First-principles data

At the PBEsol level, CuHg2GaSe4 (Cm, No. 8) (on the lattice of CuHg2InSe4) shows a theoretical band gap of 0.00 eV.

According to r2SCAN+D3(BJ), HfZrTi2Te8 (P2/m, No. 10) (-1.5% uniaxial strain along [100]) has a theoretical band gap of 0.00 eV.

At the PBEsol level, Hf6PtAl2 (P-62m, No. 189) shows a theoretical band gap of 0.00 eV.

According to OFR2, UAuCu4 (F-43m) (+2.4% uniaxial strain along [001]) (remark: not the ground state) has a theoretical band gap of 0.00 eV. When unstrained UAuCu4 (AuBe5 type, F-43m) is measured, the band gap is 0 eV (a metal, no gap).

According to HSE06, Ir2Ni2GeSi (P4mm, No. 99) has a theoretical band gap of 0.00 eV.

At the HSE06 level, Sn3PbTe4 (Pm-3m, No. 221) (at 6 GPa) shows a theoretical band gap of 0.00 eV.

According to HSE06, Rb2AuTlF6 (Fm-3m, No. 225) has a theoretical band gap of 0.39 eV.

According to AM05, Tl3NaS2 (P-4m2, No. 115) has a theoretical band gap of 0.00 eV.

At the revM06 level, pyrite-type PbO2 shows a theoretical band gap of 1.80 eV. When PbO2 (β, P42/mnm) is measured, the optical gap is 1.7 eV.

At the HSE06 level, Pb4SSeTe2 (Cmmm) shows a theoretical band gap of 0.49 eV.

According to PBEsol, VMoRh10 (Imm2, No. 44) has a theoretical band gap of 0.00 eV.

At the PBEsol level, Mg4Pt2Ag (R-3m, No. 166) (-1.6% biaxial strain in the (0001) plane) shows a theoretical band gap of 0.00 eV.

At the HSE06 level, YPd2Mg3 (P6/mmm, No. 191) shows a theoretical band gap of 0.00 eV.

According to HSE12s, Sr3Rh7Cu2 (R-3m, No. 166) (at 2.5 GPa) has a theoretical band gap of 0.00 eV.

According to LMBJ, Ba4Zn2PNAs2 (Pm, No. 6) (-1.5% biaxial strain in the (001) plane) has a theoretical band gap of 1.09 eV.

At the HSEsol level, a two-dimensional crystal of VOCl shows a theoretical band gap of 2.28 eV.